Relaxed structures from a DFT study of Ge on Al's site next to Hf on Al's site in AlN (P63mc)

They can include metastable forms and reference structures, such as a clean host or a free molecule. Learned potentials proposed many of the starting structures, and made any amorphous part.

A periodic cell (Al148GeHfN150), relaxed in r2SCAN:
300
Lattice="15.5355 0 0 -7.7677 13.4541 0 0 0 14.9367" pbc="T T T"
Al -0.011 1.788 0.005
Al 9.32 1.778 0.006
Al 12.419 1.778 0.007
Al 10.872 4.478 0.002
Al 9.319 7.174 0.001
Al 4.646 9.874 0.006
Al 7.76 9.868 0.002
Ge 2.977 12.482 0.034
Al 6.195 12.557 0.007
N 1.58 9.746 1.825
N -0.091 12.641 1.825
N -0.004 1.792 1.906
N 3.104 1.797 1.897
N 6.203 1.819 1.891
N 9.345 1.789 1.917
N 12.446 1.828 1.904
N -1.546 4.492 1.894
N 1.554 4.481 1.897
N 4.659 4.484 1.896
N 7.768 4.487 1.896
N 10.878 4.49 1.904
N -3.104 7.179 1.897
N -0.003 7.158 1.888
N 3.123 7.154 1.891
N 6.216 7.175 1.896
N 9.324 7.177 1.9
N -4.657 9.868 1.897
N -1.541 9.874 1.884
N 4.667 9.89 1.917
N 7.773 9.867 1.904
N -6.205 12.561 1.894
N -3.124 12.564 1.888
N 6.252 12.556 1.904
Hf 1.668 11.727 2.369
Al 1.553 0.899 2.489
Al 4.656 0.905 2.482
Al 13.977 0.895 2.511
Al 7.75 0.953 2.495
Al 0.001 3.587 2.489
Al 3.107 3.588 2.487
Al 6.21 3.602 2.49
Al 9.321 3.603 2.498
Al 12.445 3.614 2.498
Al -1.554 6.276 2.487
Al 1.557 6.271 2.482
Al 4.671 6.269 2.49
Al 7.772 6.281 2.488
Al 10.877 6.284 2.492
Al -0.008 8.938 2.478
Al 3.147 8.927 2.495
Al -3.103 8.972 2.482
Al 6.227 8.962 2.498
Al 9.327 8.969 2.492
Al -4.663 11.662 2.487
Al -1.585 11.67 2.478
Al 7.798 11.662 2.498
Al 10.933 1.035 2.667
Al 4.809 11.642 2.667
N 3.355 12.701 2.795
N 1.56 0.9 4.39
N 4.662 0.902 4.383
N 7.771 0.91 4.393
N 13.985 0.899 4.414
N 0.005 3.593 4.39
N 3.11 3.59 4.387
N 6.215 3.595 4.389
N 9.309 3.622 4.394
N 12.451 3.625 4.397
N -1.546 6.289 4.386
N 1.559 6.278 4.383
N 4.667 6.276 4.389
N 7.773 6.282 4.387
N 10.88 6.287 4.39
N 6.237 8.943 4.394
N -3.098 8.975 4.381
N 0.008 8.963 4.375
N 3.119 8.966 4.393
N 9.331 8.971 4.39
N -4.648 11.662 4.386
N -1.555 11.67 4.375
N 7.81 11.662 4.397
N 1.505 11.633 4.471
N 10.88 1.077 4.556
N 4.819 11.575 4.556
Al 3.187 12.604 4.794
Al 0.009 1.8 4.985
Al 3.11 1.798 4.978
Al 6.209 1.802 4.981
Al 9.297 1.85 5.04
Al 12.467 1.852 5.049
Al -1.539 4.504 4.986
Al 1.558 4.485 4.978
Al 4.66 4.485 4.982
Al 7.763 4.5 4.985
Al 10.88 4.493 4.985
Al -3.101 7.181 4.976
Al 0.006 7.175 4.975
Al 3.112 7.167 4.981
Al 6.225 7.164 4.985
Al 9.326 7.179 4.98
Al 1.556 9.847 5.007
Al 4.696 9.818 5.04
Al -4.653 9.869 4.976
Al -1.544 9.872 4.966
Al 7.777 9.867 4.985
Al -6.191 12.561 4.986
Al -3.105 12.563 4.975
Al -0.015 12.57 5.007
Al 6.284 12.562 5.049
N 3.124 12.568 6.82
N 0.014 1.802 6.885
N 3.109 1.797 6.877
N 6.206 1.801 6.877
N 9.296 1.818 6.922
N 12.463 1.82 6.93
N -1.545 4.495 6.885
N 1.557 4.486 6.877
N 4.66 4.485 6.88
N 7.765 4.493 6.884
N 10.878 4.49 6.885
N -3.104 7.179 6.876
N 0.003 7.175 6.873
N 3.109 7.165 6.877
N 6.219 7.17 6.884
N 9.323 7.177 6.881
N 1.559 9.85 6.893
N 4.668 9.833 6.922
N -4.657 9.868 6.876
N -1.55 9.869 6.866
N 7.773 9.867 6.885
N -6.202 12.56 6.885
N -3.106 12.561 6.873
N -0.012 12.571 6.893
N 6.254 12.575 6.93
Al 10.881 0.897 7.421
Al 1.578 11.675 7.414
Al 4.663 11.666 7.421
Al 1.559 0.899 7.473
Al 4.659 0.9 7.466
Al 7.756 0.909 7.479
Al 14.002 0.909 7.498
Al 0.005 3.592 7.473
Al 3.108 3.589 7.469
Al 6.214 3.593 7.471
Al 9.319 3.605 7.486
Al 12.435 3.606 7.49
Al -1.551 6.284 7.469
Al 1.554 6.276 7.466
Al 4.664 6.277 7.471
Al 7.771 6.281 7.477
Al 10.877 6.283 7.47
Al -3.105 8.971 7.462
Al -0.002 8.967 7.463
Al 3.111 8.954 7.479
Al 6.227 8.96 7.486
Al 9.326 8.97 7.47
Al -4.655 11.661 7.469
Al -1.557 11.66 7.463
Al 7.787 11.658 7.49
N 10.873 0.9 9.342
N 1.547 11.657 9.335
N 4.663 11.658 9.342
N 1.553 0.897 9.373
N 4.656 0.898 9.365
N 7.755 0.906 9.367
N 13.989 0.902 9.387
N -0.001 3.588 9.373
N 3.106 3.587 9.369
N 6.213 3.591 9.37
N 9.32 3.6 9.379
N 12.426 3.599 9.383
N -1.557 6.277 9.368
N 1.552 6.274 9.365
N 4.662 6.276 9.37
N 7.768 6.279 9.376
N 10.873 6.281 9.37
N -3.112 8.967 9.361
N -0.013 8.96 9.356
N 3.108 8.955 9.367
N 6.224 8.963 9.379
N 9.322 8.968 9.37
N -4.664 11.659 9.368
N -1.569 11.654 9.356
N 7.776 11.654 9.383
Al 9.322 1.796 9.932
Al 12.424 1.794 9.942
Al -1.561 9.863 9.944
Al 1.549 9.855 9.913
Al 4.662 9.867 9.932
Al -0.012 12.56 9.913
Al 3.106 12.557 9.906
Al 6.211 12.554 9.942
Al 0.001 1.795 9.968
Al 3.104 1.794 9.959
Al 6.206 1.798 9.955
Al -1.554 4.485 9.964
Al 1.552 4.482 9.959
Al 4.659 4.484 9.958
Al 7.766 4.487 9.964
Al 10.873 4.49 9.966
Al -3.109 7.175 9.956
Al -0.003 7.169 9.951
Al 3.106 7.167 9.955
Al 6.214 7.173 9.964
Al 9.321 7.176 9.961
Al -4.663 9.865 9.956
Al 7.771 9.863 9.966
Al -6.215 12.558 9.964
Al -3.115 12.558 9.951
N 9.317 1.793 11.835
N 12.42 1.787 11.846
N -0.008 7.16 11.848
N 1.544 9.832 11.805
N -1.565 9.86 11.841
N 4.657 9.864 11.835
N 3.086 12.546 11.807
N -3.125 12.559 11.848
N -0.035 12.567 11.805
N 6.203 12.554 11.846
N -0.005 1.791 11.866
N 3.099 1.793 11.858
N 6.201 1.799 11.852
N -1.559 4.477 11.862
N 1.549 4.479 11.858
N 4.656 4.483 11.857
N 7.765 4.483 11.864
N 10.87 4.483 11.865
N -3.113 7.172 11.856
N 3.105 7.162 11.852
N 6.211 7.174 11.864
N 9.319 7.175 11.861
N -4.667 9.864 11.856
N 7.764 9.864 11.865
N -6.224 12.557 11.862
Al 1.513 11.637 12.32
Al 4.652 0.897 12.441
Al 7.761 0.902 12.41
Al 10.865 0.88 12.399
Al 13.971 0.891 12.441
Al 3.103 3.586 12.446
Al 6.209 3.589 12.445
Al 9.319 3.579 12.445
Al 12.42 3.576 12.444
Al -1.562 6.27 12.443
Al 1.549 6.272 12.441
Al 4.659 6.274 12.445
Al 7.766 6.278 12.449
Al 10.87 6.275 12.449
Al -3.116 8.965 12.441
Al -0.014 8.955 12.414
Al 3.108 8.962 12.41
Al 6.205 8.972 12.445
Al 9.316 8.968 12.449
Al -4.673 11.658 12.443
Al -1.573 11.656 12.414
Al 4.64 11.661 12.399
Al 7.754 11.66 12.444
Al 1.547 0.896 12.45
Al -0.005 3.583 12.45
N 1.411 11.578 14.175
N 1.545 0.896 14.349
N 4.654 0.898 14.343
N 7.762 0.907 14.316
N 10.863 0.87 14.302
N 13.969 0.89 14.348
N -0.005 3.582 14.349
N 3.104 3.587 14.345
N 6.211 3.591 14.343
N 12.417 3.57 14.346
N -1.567 6.264 14.341
N 1.55 6.273 14.343
N 4.661 6.275 14.343
N 7.766 6.278 14.349
N 10.869 6.273 14.349
N -0.032 8.935 14.315
N -3.119 8.963 14.342
N 3.113 8.96 14.316
N 9.313 8.968 14.349
N -4.681 11.657 14.341
N -1.599 11.651 14.315
N 4.631 11.664 14.302
N 7.746 11.66 14.346
N 9.321 3.572 14.351
N 6.2 8.978 14.351
Al 1.531 9.806 14.844
Al -0.064 12.568 14.844
Al 3.099 1.794 14.934
Al 6.207 1.8 14.925
Al -1.562 4.473 14.933
Al 1.549 4.479 14.934
Al 4.658 4.484 14.933
Al 7.767 4.482 14.932
Al -3.113 7.169 14.933
Al -0.013 7.153 14.925
Al 3.108 7.167 14.925
Al 6.211 7.177 14.932
Al -4.669 9.865 14.933
Al -1.565 9.86 14.914
Al -6.23 12.556 14.933
Al -3.133 12.558 14.925

A periodic cell (Al148GeHfN150, charge -1, net moment 1 μB), relaxed in r2SCAN:
300
Lattice="15.5355 0 0 -7.7677 13.4541 0 0 0 14.9367" pbc="T T T"
Al 9.334 1.748 0.017
Al -0.009 1.79 0.005
Al 3.102 1.794 -0.001
Al 1.55 4.482 -0.001
Al 4.659 4.485 -0.001
Al 10.87 4.473 0.002
Al 9.316 7.174 0.002
Al 4.626 9.901 0.017
Al 7.754 9.869 0.002
Ge 2.962 12.475 0.067
N 1.55 9.698 1.834
N -0.148 12.64 1.834
N -0.007 1.791 1.906
N 3.101 1.797 1.898
N 6.197 1.822 1.893
N 9.334 1.799 1.927
N 12.444 1.833 1.897
N -1.548 4.49 1.895
N 1.552 4.479 1.898
N 4.658 4.484 1.898
N 7.764 4.489 1.897
N 10.874 4.49 1.905
N -0.014 7.148 1.892
N 3.122 7.148 1.893
N -3.11 7.175 1.898
N 6.215 7.171 1.897
N 9.321 7.176 1.901
N -4.663 9.866 1.898
N -1.555 9.866 1.888
N 4.671 9.876 1.927
N 7.771 9.865 1.905
N -6.208 12.561 1.895
N -3.139 12.561 1.892
N 6.255 12.553 1.897
Hf 1.724 11.76 2.223
Al 1.549 0.897 2.488
Al 4.656 0.9 2.481
Al 7.744 0.934 2.494
Al 13.966 0.889 2.505
Al -0.002 3.585 2.488
Al 3.106 3.588 2.487
Al 6.209 3.6 2.491
Al 9.315 3.602 2.5
Al 12.441 3.611 2.496
Al -1.558 6.273 2.489
Al 1.553 6.274 2.481
Al 4.668 6.269 2.491
Al 7.768 6.28 2.489
Al 10.873 6.282 2.492
Al -0.015 8.936 2.486
Al 3.127 8.931 2.494
Al -3.108 8.97 2.483
Al 6.223 8.958 2.5
Al 9.323 8.968 2.492
Al -4.668 11.66 2.489
Al -1.591 11.665 2.486
Al 7.794 11.661 2.496
Al 10.924 1.034 2.657
Al 4.803 11.636 2.657
N 3.388 12.72 2.806
N 1.558 0.899 4.39
N 4.659 0.901 4.384
N 7.764 0.914 4.394
N 13.983 0.899 4.411
N 0.003 3.592 4.39
N 3.108 3.589 4.388
N 6.211 3.595 4.392
N 9.305 3.627 4.398
N 12.449 3.626 4.396
N -1.55 6.288 4.388
N 1.555 6.276 4.384
N 4.665 6.274 4.392
N 7.771 6.282 4.388
N 10.877 6.287 4.392
N 6.24 8.937 4.398
N -3.104 8.972 4.384
N -0.002 8.96 4.384
N 3.119 8.959 4.394
N 9.329 8.969 4.392
N 1.519 11.641 4.449
N -4.652 11.66 4.388
N -1.563 11.665 4.384
N 7.811 11.661 4.396
N 10.875 1.087 4.556
N 4.824 11.567 4.556
Al 3.171 12.595 4.763
Al 0.005 1.798 4.981
Al 3.108 1.797 4.977
Al 6.208 1.799 4.979
Al 9.292 1.848 5.033
Al 12.461 1.85 5.043
Al -1.541 4.503 4.985
Al 1.556 4.486 4.977
Al 4.658 4.484 4.982
Al 7.76 4.5 4.986
Al 10.877 4.491 4.984
Al -3.104 7.181 4.977
Al 0.004 7.177 4.976
Al 3.108 7.169 4.979
Al 6.223 7.162 4.986
Al 9.323 7.177 4.981
Al 4.692 9.815 5.033
Al -4.656 9.868 4.977
Al -1.547 9.871 4.968
Al 1.557 9.872 4.976
Al 7.774 9.867 4.984
Al -6.193 12.56 4.985
Al -3.104 12.561 4.976
Al 0.006 12.559 4.976
Al 6.278 12.559 5.043
N 3.127 12.57 6.815
N 0.014 1.803 6.882
N 3.107 1.797 6.877
N 6.203 1.802 6.877
N 9.293 1.82 6.919
N 12.464 1.822 6.926
N -1.546 4.495 6.885
N 1.556 4.485 6.877
N 4.659 4.485 6.881
N 7.762 4.493 6.886
N 10.876 4.49 6.885
N -3.106 7.178 6.878
N 0.001 7.173 6.875
N 3.108 7.163 6.877
N 6.218 7.168 6.886
N 9.321 7.177 6.882
N 1.558 9.849 6.88
N 4.668 9.83 6.919
N -4.659 9.867 6.878
N -1.555 9.867 6.868
N 7.773 9.866 6.885
N -6.202 12.56 6.885
N -3.11 12.561 6.875
N -0.013 12.571 6.88
N 6.256 12.576 6.926
Al 10.879 0.895 7.41
Al 1.578 11.675 7.394
Al 4.66 11.667 7.41
Al 1.558 0.899 7.471
Al 4.658 0.899 7.465
Al 7.755 0.903 7.469
Al 14.001 0.909 7.492
Al 0.004 3.592 7.471
Al 3.107 3.588 7.469
Al 6.213 3.591 7.471
Al 9.318 3.603 7.483
Al 12.434 3.606 7.487
Al -1.551 6.285 7.469
Al 1.553 6.277 7.465
Al 4.662 6.277 7.471
Al 7.769 6.28 7.478
Al 10.876 6.282 7.471
Al -3.105 8.972 7.463
Al 0.001 8.97 7.454
Al 3.106 8.957 7.469
Al 6.225 8.96 7.483
Al 9.324 8.97 7.471
Al -4.655 11.661 7.469
Al -1.553 11.662 7.454
Al 7.785 11.658 7.487
N 10.874 0.902 9.334
N 1.547 11.658 9.322
N 4.664 11.659 9.334
N 1.554 0.898 9.372
N 4.655 0.898 9.364
N 7.755 0.905 9.36
N 13.992 0.904 9.38
N 0 3.589 9.372
N 3.105 3.588 9.369
N 6.212 3.591 9.37
N 9.32 3.601 9.376
N 12.426 3.601 9.379
N -1.557 6.278 9.368
N 1.551 6.275 9.364
N 4.662 6.277 9.37
N 7.767 6.279 9.378
N 10.873 6.281 9.371
N -3.113 8.967 9.362
N -0.013 8.961 9.35
N 3.107 8.956 9.36
N 6.224 8.963 9.376
N 9.322 8.967 9.371
N -4.664 11.658 9.368
N -1.568 11.655 9.35
N 7.778 11.653 9.379
Al 9.322 1.794 9.927
Al 12.425 1.794 9.935
Al -0.003 7.173 9.949
Al -1.558 9.864 9.941
Al 1.549 9.86 9.908
Al 4.66 9.869 9.927
Al -3.111 12.557 9.949
Al -0.008 12.558 9.908
Al 3.104 12.556 9.899
Al 6.212 12.555 9.935
Al 0.002 1.796 9.966
Al 3.105 1.794 9.959
Al 6.208 1.796 9.954
Al -1.554 4.486 9.963
Al 1.552 4.484 9.959
Al 4.659 4.485 9.958
Al 7.766 4.485 9.966
Al 10.872 4.489 9.967
Al -3.11 7.176 9.957
Al 3.105 7.171 9.954
Al 6.213 7.175 9.966
Al 9.321 7.176 9.963
Al -4.662 9.866 9.957
Al 7.769 9.863 9.967
Al -6.214 12.558 9.963
N 6.203 1.799 11.849
N 9.318 1.793 11.827
N 12.428 1.791 11.833
N -0.007 7.163 11.846
N 3.105 7.165 11.849
N 1.545 9.835 11.798
N -1.564 9.861 11.839
N 4.657 9.865 11.827
N 3.086 12.546 11.8
N -3.123 12.559 11.846
N -0.032 12.567 11.798
N 6.21 12.56 11.833
N -0.001 1.794 11.863
N 3.102 1.794 11.858
N -1.557 4.479 11.86
N 1.55 4.481 11.858
N 4.657 4.484 11.857
N 7.766 4.483 11.865
N 10.869 4.483 11.864
N -3.113 7.172 11.856
N 6.211 7.177 11.865
N 9.318 7.175 11.862
N -4.668 9.864 11.856
N 7.762 9.864 11.864
N -6.222 12.558 11.86
Al 1.514 11.639 12.336
Al 4.656 0.896 12.443
Al 7.765 0.899 12.412
Al 10.871 0.882 12.397
Al 13.973 0.893 12.436
Al 3.104 3.587 12.447
Al 6.21 3.587 12.446
Al 12.422 3.576 12.443
Al -1.56 6.273 12.444
Al 1.549 6.277 12.443
Al 4.657 6.277 12.446
Al -3.113 8.967 12.443
Al -0.009 8.961 12.42
Al 3.107 8.968 12.412
Al -4.67 11.659 12.444
Al -1.567 11.658 12.42
Al 4.644 11.666 12.397
Al 7.753 11.662 12.443
Al 1.549 0.897 12.45
Al -0.004 3.585 12.45
Al 9.32 3.572 12.451
Al 7.764 6.278 12.452
Al 10.87 6.274 12.451
Al 6.199 8.977 12.451
Al 9.314 8.969 12.451
N 1.386 11.565 14.183
N 1.548 0.897 14.349
N 4.654 0.897 14.344
N 7.761 0.914 14.31
N 10.886 0.889 14.279
N 13.978 0.896 14.342
N -0.003 3.584 14.349
N 3.104 3.587 14.346
N 6.21 3.591 14.343
N 12.422 3.578 14.343
N -1.567 6.266 14.341
N 1.55 6.274 14.344
N 4.66 6.274 14.343
N -0.029 8.935 14.315
N -3.12 8.963 14.342
N 3.117 8.956 14.31
N -4.679 11.657 14.341
N -1.599 11.654 14.315
N 4.659 11.675 14.279
N 7.755 11.661 14.343
N 9.321 3.563 14.355
N 7.764 6.277 14.35
N 10.867 6.272 14.35
N 6.192 8.983 14.355
N 9.31 8.968 14.35
Al 6.211 1.798 14.928
Al 12.42 1.78 14.935
Al -1.562 4.476 14.933
Al 7.769 4.476 14.934
Al -3.113 7.17 14.934
Al -0.013 7.16 14.93
Al 3.108 7.172 14.928
Al 6.207 7.182 14.934
Al 1.545 9.807 14.874
Al -4.669 9.865 14.934
Al -1.559 9.864 14.918
Al -6.227 12.556 14.933
Al -3.128 12.555 14.93
Al -0.056 12.581 14.874
Al 6.197 12.559 14.935

A periodic cell (Al148GeHfN150, charge -2), relaxed in r2SCAN:
300
Lattice="15.5355 0 0 -7.7677 13.4541 0 0 0 14.9367" pbc="T T T"
Al 9.356 1.697 0.029
Al -0.004 1.792 0.003
Al 3.107 1.794 0
Al 1.553 4.485 0
Al 4.662 4.486 0
Al 10.869 4.464 0
Al 9.316 7.173 0.002
Al 4.593 9.946 0.029
Al 7.746 9.872 0
Ge 2.895 12.435 0.111
N -0.008 1.79 1.905
N 3.1 1.797 1.899
N 6.193 1.824 1.894
N 9.322 1.811 1.942
N 12.44 1.83 1.891
N -1.55 4.486 1.896
N 1.552 4.477 1.899
N 4.657 4.483 1.899
N 7.761 4.492 1.899
N 10.874 4.49 1.906
N -0.021 7.137 1.896
N 3.122 7.142 1.894
N -3.113 7.172 1.899
N 6.217 7.167 1.899
N 9.32 7.175 1.902
N 1.53 9.665 1.854
N -4.667 9.864 1.899
N -1.564 9.861 1.894
N 4.676 9.859 1.942
N 7.771 9.863 1.906
N 6.251 12.55 1.891
N -6.212 12.56 1.896
N -3.151 12.559 1.896
N -0.186 12.638 1.854
Hf 1.729 11.762 2.184
Al 1.548 0.897 2.486
Al 4.656 0.897 2.48
Al 7.741 0.924 2.495
Al 13.959 0.884 2.497
Al -0.004 3.584 2.486
Al 3.106 3.588 2.487
Al 6.209 3.598 2.49
Al 9.311 3.603 2.5
Al 12.437 3.604 2.491
Al -1.562 6.268 2.489
Al 1.551 6.275 2.48
Al 4.667 6.269 2.49
Al 7.767 6.278 2.488
Al 10.872 6.279 2.491
Al -0.025 8.928 2.494
Al 3.117 8.933 2.495
Al -3.112 8.967 2.483
Al 6.222 8.954 2.5
Al 9.32 8.967 2.491
Al -4.675 11.659 2.489
Al -1.602 11.66 2.494
Al 7.786 11.66 2.491
Al 10.909 1.022 2.635
Al 4.786 11.628 2.635
N 3.383 12.717 2.805
N 1.557 0.898 4.389
N 4.656 0.9 4.385
N 7.759 0.915 4.398
N 13.983 0.898 4.405
N 0.003 3.591 4.389
N 3.107 3.588 4.389
N 6.21 3.596 4.393
N 9.304 3.631 4.4
N 12.448 3.625 4.393
N -1.554 6.284 4.39
N 1.553 6.274 4.385
N 4.665 6.272 4.393
N 7.771 6.281 4.389
N 10.876 6.286 4.392
N 6.243 8.933 4.4
N -3.11 8.968 4.385
N -0.011 8.954 4.394
N 3.118 8.954 4.398
N 9.328 8.967 4.392
N -4.656 11.658 4.39
N -1.573 11.659 4.394
N 7.81 11.659 4.393
N 10.872 1.086 4.547
N 1.517 11.64 4.465
N 4.822 11.565 4.547
Al 3.162 12.59 4.749
Al 0.003 1.796 4.976
Al 3.107 1.796 4.976
Al 6.207 1.798 4.977
Al 9.291 1.846 5.024
Al 12.456 1.845 5.032
Al -1.543 4.5 4.983
Al 1.555 4.485 4.976
Al 4.658 4.484 4.982
Al 7.759 4.5 4.986
Al 10.876 4.49 4.981
Al -3.106 7.179 4.977
Al 0.001 7.174 4.977
Al 3.107 7.168 4.977
Al 6.222 7.161 4.986
Al 9.322 7.176 4.98
Al 4.691 9.815 5.024
Al -4.658 9.866 4.977
Al -1.552 9.868 4.971
Al 1.554 9.873 4.967
Al 7.772 9.866 4.981
Al -6.196 12.559 4.983
Al -3.108 12.56 4.977
Al 0.006 12.555 4.967
Al 6.272 12.556 5.032
N 3.129 12.57 6.811
N 0.015 1.803 6.877
N 3.107 1.797 6.877
N 6.2 1.804 6.876
N 9.293 1.821 6.912
N 12.465 1.823 6.918
N -1.545 4.494 6.883
N 1.556 4.484 6.877
N 4.659 4.484 6.882
N 7.761 4.494 6.886
N 10.877 4.491 6.883
N -3.107 7.177 6.88
N 0.001 7.168 6.876
N 3.108 7.159 6.876
N 6.219 7.166 6.886
N 9.321 7.176 6.884
N 1.556 9.844 6.877
N 4.669 9.829 6.912
N -4.66 9.866 6.88
N -1.558 9.864 6.871
N 7.774 9.865 6.883
N -6.202 12.56 6.883
N -3.113 12.562 6.876
N -0.019 12.571 6.877
N 6.257 12.575 6.918
Al 10.879 0.894 7.4
Al 1.577 11.674 7.377
Al 4.66 11.666 7.4
Al 1.558 0.899 7.469
Al 4.658 0.899 7.465
Al 7.755 0.903 7.461
Al 14.001 0.909 7.481
Al 0.004 3.591 7.469
Al 3.107 3.588 7.468
Al 6.213 3.591 7.471
Al 9.318 3.601 7.479
Al 12.434 3.605 7.482
Al -1.551 6.283 7.47
Al 1.553 6.276 7.465
Al 4.662 6.277 7.471
Al 7.769 6.28 7.48
Al 10.876 6.281 7.472
Al -3.105 8.971 7.466
Al 0 8.969 7.451
Al 3.106 8.956 7.461
Al 6.224 8.96 7.479
Al 9.324 8.97 7.472
Al -4.656 11.66 7.47
Al -1.554 11.661 7.451
Al 7.785 11.657 7.482
N 7.756 0.908 9.35
N 10.877 0.904 9.323
N -0.014 8.96 9.345
N 3.11 8.954 9.35
N -1.569 11.654 9.345
N 1.549 11.658 9.308
N 4.668 11.659 9.323
N 1.556 0.898 9.369
N 4.657 0.898 9.363
N 13.997 0.906 9.366
N 0.002 3.59 9.369
N 3.107 3.588 9.369
N 6.214 3.593 9.37
N 9.321 3.603 9.371
N 12.428 3.604 9.373
N -1.556 6.279 9.368
N 1.552 6.275 9.363
N 4.664 6.277 9.37
N 7.768 6.279 9.379
N 10.873 6.281 9.372
N -3.112 8.967 9.365
N 6.227 8.962 9.371
N 9.323 8.967 9.372
N -4.662 11.658 9.368
N 7.782 11.652 9.373
Al 9.325 1.792 9.922
Al 12.428 1.794 9.925
Al -1.555 9.866 9.945
Al 1.552 9.861 9.898
Al 4.661 9.871 9.922
Al -0.006 12.559 9.898
Al 3.106 12.557 9.89
Al 6.214 12.558 9.925
Al 0.003 1.796 9.963
Al 3.108 1.794 9.96
Al 6.212 1.795 9.953
Al -1.553 4.486 9.963
Al 1.554 4.486 9.96
Al 4.661 4.486 9.96
Al 7.77 4.484 9.969
Al 10.873 4.487 9.968
Al -3.108 7.176 9.96
Al -0.001 7.177 9.952
Al 3.107 7.173 9.953
Al 6.214 7.178 9.969
Al 9.321 7.176 9.966
Al -4.661 9.866 9.96
Al 7.768 9.864 9.968
Al -6.213 12.557 9.963
Al -3.107 12.556 9.952
N 6.205 1.8 11.846
N 9.32 1.792 11.815
N 12.44 1.796 11.814
N -0.004 7.167 11.847
N 3.107 7.165 11.846
N 1.549 9.833 11.78
N -1.559 9.864 11.842
N 4.658 9.866 11.815
N 3.09 12.548 11.785
N -3.117 12.559 11.847
N -0.032 12.57 11.78
N 6.222 12.567 11.814
N 0.006 1.798 11.858
N 3.106 1.795 11.858
N -1.554 4.483 11.858
N 1.554 4.484 11.858
N 4.66 4.485 11.857
N 7.771 4.482 11.867
N 10.871 4.481 11.864
N -3.112 7.173 11.859
N 6.213 7.18 11.867
N 9.32 7.175 11.864
N -4.665 9.864 11.859
N 7.762 9.865 11.864
N -6.216 12.559 11.858
Al 1.516 11.639 12.327
Al 4.662 0.895 12.445
Al 7.771 0.896 12.411
Al 10.881 0.885 12.395
Al 13.978 0.895 12.43
Al 3.107 3.588 12.448
Al 6.214 3.586 12.448
Al 12.425 3.574 12.443
Al -1.555 6.276 12.447
Al 1.552 6.281 12.445
Al 4.659 6.28 12.448
Al -3.107 8.97 12.447
Al 0.002 8.969 12.432
Al 3.108 8.974 12.411
Al -4.664 11.661 12.447
Al -1.554 11.663 12.432
Al 4.652 11.672 12.395
Al 7.753 11.665 12.443
Al 1.552 0.897 12.45
Al -0.001 3.587 12.45
Al 9.324 3.562 12.462
Al 7.765 6.277 12.456
Al 10.872 6.272 12.454
Al 6.193 8.985 12.462
Al 9.314 8.97 12.454
N 1.34 11.538 14.147
N 10.916 0.925 14.247
N 4.705 11.683 14.247
N 1.554 0.9 14.349
N 4.656 0.899 14.345
N 7.757 0.92 14.302
N 13.993 0.904 14.335
N 0.002 3.588 14.349
N 3.107 3.588 14.347
N 6.21 3.591 14.344
N 12.432 3.588 14.341
N -1.562 6.27 14.342
N 1.552 6.274 14.345
N 4.661 6.274 14.344
N -0.018 8.937 14.323
N 3.122 8.949 14.302
N -3.116 8.965 14.345
N -4.673 11.658 14.342
N -1.591 11.661 14.323
N 7.769 11.664 14.341
N 9.322 3.552 14.363
N 7.763 6.276 14.352
N 10.868 6.27 14.352
N 6.183 8.988 14.363
N 9.31 8.968 14.352
Al 6.218 1.796 14.929
Al 12.423 1.779 14.921
Al -1.558 4.48 14.933
Al 7.775 4.469 14.934
Al -3.111 7.171 14.934
Al -0.008 7.169 14.934
Al 3.11 7.179 14.929
Al 6.204 7.19 14.934
Al 1.577 9.831 14.902
Al -4.667 9.866 14.934
Al -1.546 9.871 14.921
Al -6.221 12.557 14.933
Al -3.118 12.554 14.934
Al -0.02 12.596 14.902
Al 6.199 12.561 14.921
